Calculated properties

Co7Pd3 in P-6m2 | r2SCAN+rVV10 | total spin magnetic moment of the cell 41.87 Bohr magnetons | maximum local spin moment 2.092 Bohr magnetons
La4Ni4Ge2AsP in Imm2, orthorhombic | vdW-DF | electronic density of states near the Fermi level (within about 0.4 eV) 0.708 states/eV per atom